Simulation summary

[r2SCAN] Ga at the As site near the cation-terminated In0.5Ga0.5As(001) interface with Al2O3 on top, at a depth of 4.7 Å in In0.5Ga0.5As from interface 2 with Al2O3, bottom In0.5Ga0.5As(001) face with cation termination, site with bonds to 2 Ga and 2 In (remark: one site in one model; not converged with the cell's size; the same calculation in HSE06 missed its lab check): Fermi level position above the In0.5Ga0.5As VBM where the stable charge state changes between 0 and -1 = 0.15 eV